Simulation summary

## MnFe<sub>3</sub>Co<sub>4</sub>Ni<sub>8</sub> (space group Pmm2)
DFT (r2SCAN) results
remark: doubtful: it includes the strain energy of another functional's geometry
heat of formation: -0.11 eV atom⁻¹

## LaCrS<sub>3</sub> (space group Pnma)
r2SCAN+rVV10 results
maximum atom-resolved spin moment: 2.880 μ_B

## HfP2O6F2 (space group P-3m1)
SCAN+rVV10 results
heat of formation: -3.08 eV atom⁻¹

## V<sub>5</sub>Mn<sub>6</sub>Ge (space group Cmmm), (010) facet, 18.1 Å film
DFT (PBEsol) results
remark: doubtful
total magnetic moment per atom: 0.11 μB per atom